Simulation summary

compound	symmetry	system	functional	remark	result
CaF2	Fm-3m	interstitial vanadium, in the lowest-energy configuration along its migration path	r2SCAN	depends on the cell's size; not checked against measurements	relaxation volume ΔV_rel of the +2 charge state, Fermi energy at the valence band edge 20.4 Å^3; relaxation volume at charge +2, Fermi level at the bottom of the conduction band 41.9 Å^3
monoclinic ZrO2	P21/c	tantalum–magnesium defect pair (Ta_Zr–Mg_Zr), minimum-energy configuration at every charge state	DD-r2SCAN	not checked against measurements	relaxation volume ΔV_rel of the -2 charge state, Fermi energy at the valence band edge 0.2 Å^3; relaxation volume at charge -2, Fermi level at the bottom of the conduction band -0.4 Å^3
zinc-blende InP	-	vacancy–cadmium defect pair (v_P–Cd_In), minimum-energy configuration at every charge state	HSE06	-	relaxation volume ΔV_rel of the +2 charge state, Fermi energy at the valence band edge 23.8 Å^3; relaxation volume at charge +2, Fermi level at the bottom of the conduction band 52.2 Å^3; dΔE_f/dε for (001) in-plane biaxial strain (positive in tension), q = +2, εF = 0 at the VBM -96 meV/%; strain derivative of the defect formation energy for uniaxial stress along [110] (tensile strain positive), charge state +2, EF at the VBM, minimum over defect orientations -56 meV/%; max ∂E_form/∂ε for [110] uniaxial stress, tension positive, maximum taken over orientations, charge state q = +2, εF = VBM -38 meV/%
beta-Ga2O3	C2/m	hafnium–carbon defect pair (Hf_Ga–C_O), minimum-energy configuration at every charge state	r2SCAN	not checked against measurements	relaxation volume ΔV_rel of the -1 charge state, Fermi energy at the valence band edge 17.3 Å^3; relaxation volume at charge -1, Fermi level at the bottom of the conduction band 10.1 Å^3; dΔE_f/dε for (001) in-plane biaxial strain (positive in tension), q = -1, εF = 0 at the VBM -292 meV/%; linear coefficient of E_f(ε) for uniaxial stress in the [100] direction, ε > 0 in tension, charge state -1, εF at the VBM -75 meV/%